We ran r2SCAN on Fe3Rh4Zn (space group R-3m) (remark: metallic, and in good metals electrons carry most of the heat) and found that its Pugh ratio (K/G) is 2.02, its longitudinal wave speed cL is 5.93 km s⁻¹, its transverse elastic wave velocity vt is 3.24 km s⁻¹, its average sound velocity is 3.61 km s⁻¹, its Debye temperature is 452 K and its minimum phonon thermal conductivity is 1.2 W m⁻¹ K⁻¹. We ran r2SCAN on Nd3CuSnS7 (space group P63) and found that its electron occupation of the 3p subshell per sulfur atom is 4.7 and its barycentre of the filled part of the S 3p band referenced to the valence band edge Ev is -2.51 eV. When Ca2ZnSnO5 (space group #36) is calculated with HSE06, the calculated minimum vertical gap between the valence and conduction bands is 3.72 eV, the calculated fundamental gap including spin–orbit effects is 3.72 eV and the calculated spin-orbit-corrected direct band-gap energy is 3.72 eV. We ran r2SCAN on CsRuAgH6 (space group #8) and found that its minimum Ru–H interatomic distance is 1.63 Å, its minimum Ag–H interatomic distance is 1.90 Å and its minimum Cs–H interatomic distance is 2.90 Å. We ran HSE06 on Cs5TaS4Br2 (space group #38) and found that its calculated bandgap is 3.99 eV. We ran r2SCAN on CaZn(SO4)2 (space group P-3) and found that its effective mass of electrons is 0.55 m_0. We ran r2SCAN on Ba2Mg5Sn3 (space group #72) and found that its calculated fundamental gap including spin–orbit effects is 0.00 eV. When C15H12N4S (space group P-1) is calculated with r²SCAN+rVV10, the electron occupation of the 2p subshell per carbon atom is 2.7, the barycentre of the filled part of the C 2p band referenced to the valence band edge Ev is -5.56 eV, the electron occupation of the 1s subshell per hydrogen atom is 0.7, the barycentre of the filled part of the H 1s band referenced to the valence band edge Ev is -6.32 eV, the electron occupation of the 2p subshell per nitrogen atom is 3.3 and the barycentre of the filled part of the N 2p band referenced to the valence band edge Ev is -4.87 eV. When MoMnIrGe (space group #216) is calculated with r2SCAN, the R(450 nm) is 52 %, the R(550 nm) is 56 %, the R(633 nm) is 52 % and the R(650 nm) is 50 %. We ran r²SCAN+rVV10 on C10H10AuCl5N2 (space group Ibam) and found that its calculated minimum vertical gap between the valence and conduction bands is 1.81 eV and its calculated fundamental gap including spin–orbit effects is 1.81 eV. We ran r2SCAN on Mg2ZrZn (space group #99) (remark: metallic, and in good metals electrons carry most of the heat) and found that its Pugh ratio (K/G) is 1.50, its longitudinal wave speed cL is 5.22 km s⁻¹, its transverse elastic wave velocity vt is 3.11 km s⁻¹, its average sound velocity is 3.44 km s⁻¹, its Debye temperature is 377 K and its minimum phonon thermal conductivity is 0.86 W m⁻¹ K⁻¹. When CsCaCuH4 (space group P21/m) is calculated with r²SCAN+SOC, the spin-splitting energy ΔE (VB) is 0.00 meV, the valence-band linear Rashba/Dresselhaus spin-splitting coefficient is 0.00 eV Å, the spin splitting of the conduction band is 0.00 meV and the k-linear conduction-band spin-splitting coefficient is 0.00 eV Å. We ran r²SCAN+rVV10 shifted to the HSE06 gap on C10H10Br4 (space group P21/c) and found that its direct-transition absorption onset at α = 1 × 10⁴ cm⁻¹ is 3.94 eV, its calculated absorption onset relative to the band gap is 0.13 eV, its direct-transition absorption onset at α = 10 × 10⁴ cm⁻¹ is 4.08 eV, its α_direct at λ = 589 nm is 0.00 per μm and its ideal PCE at 0.5 μm absorber thickness (direct transitions only) is 0.0 %. We ran r2SCAN on Mo5Re24 (space group I-43m) and found that its unscreened Drude plasma frequency ħω_p is 1.89 eV, its percentage of solar radiation absorbed by an opaque slab is 36 %, its T_lum (film thickness 10 nm) is 12 % and its mean imaginary part of the interband dielectric function from 800 to 2500 nm is 67. We ran r2SCAN on SrAu5Ga2 (space group #71) and found that its electron occupation of the 5d subshell per gold atom is 9.7, its centre of gravity of the occupied Au 5d states with respect to the Fermi energy is -4.61 eV, its electron occupation of the 4s subshell per gallium atom is 1.4, its centre of gravity of the occupied Ga 4s states with respect to the Fermi energy is -6.71 eV, its electron occupation of the 4p subshell per gallium atom is 2.5 and its centre of gravity of the occupied Ga 4p states with respect to the Fermi energy is -3.43 eV. When K2Na2Eu4Ta2O13 (space group #15) is calculated with r²SCAN shifted to the HSE06 gap, the direct-transition absorption onset at α = 1 × 10⁴ cm⁻¹ is 3.25 eV, the calculated absorption onset relative to the band gap is 0.00 eV, the direct-transition absorption onset at α = 10 × 10⁴ cm⁻¹ is 3.59 eV, the α_direct at λ = 589 nm is 0.00 per μm and the ideal PCE at 0.5 μm absorber thickness (direct transitions only) is 2.5 %. When Sc2AlSi2 (space group #12) is calculated with r2SCAN, the ρλ product along the least favorable axis is 33.5 ×10⁻¹⁶ Ω m². We ran r2SCAN on HfAu2Zn3 (space group #191) and found that its electron occupation of the 5d subshell per hafnium atom is 3.4, its centre of gravity of the occupied Hf 5d states with respect to the Fermi energy is -2.61 eV, its electron occupation of the 5d subshell per gold atom is 9.6, its centre of gravity of the occupied Au 5d states with respect to the Fermi energy is -5.90 eV, its electron occupation of the 3d subshell per zinc atom is 10 and its centre of gravity of the occupied Zn 3d states with respect to the Fermi energy is -7.99 eV. When Nb2SiTe4 (space group #14) is calculated with r²SCAN+rVV10 shifted to the HSE06 gap, the long-wavelength refractive index is 4.10, the high-frequency dielectric constant is 16.8, the index of refraction at 589 nm is 4.31, the static electronic birefringence is 1.084, the 589 nm birefringence is 0.798 and the direct-transition absorption onset at α = 1 × 10⁴ cm⁻¹ is 0.64 eV. We ran r2SCAN on Rb2SnH4 (space group #11) and found that its electron DOS mass mde is 1.4 m_0, its conduction-band effective DOS at room temperature is 4.1e+19 per cm³, its energy of the next conduction band above the lowest one is 0.05 eV, its valence-band hole effective mass is 1.5 m_0, its valence-band density-of-states effective mass is 1.5 m_0 and its effective density of states for holes at room temperature is 4.4e+19 per cm³. We ran r²SCAN+rVV10 on PaTe2I2 (space group #12) and found that its net magnetization is 0.00 Bohr magnetons per atom. We ran GW (G0W0 from r²SCAN) on Ruddlesden–Popper potassium tetrafluoronickelate(II) and found that its calculated minimum vertical gap between the valence and conduction bands is 7.05 eV, its calculated fundamental gap including spin–orbit effects is 7.00 eV, its Z_VBM is 0.72 and its quasiparticle weight at the conduction band minimum is 0.88. When Sn4OSe3 (space group Pmn21) is calculated with r²SCAN+rVV10, the V/N is 27.2 Å³ per atom. We ran r2SCAN on Nd3NiGa10 (space group Pmmm) and found that its unscreened Drude plasma frequency ħω_p is 3.61 eV, its lowest bare plasma energy over all polarisations is 2.14 eV, its position of the lowest plasmon resonance is 14.26 eV, its percentage of solar radiation absorbed by an opaque slab is 43 %, its T_lum (film thickness 10 nm) is 18 % and its energy width ΔE of the hyperbolic window is 0.00 eV.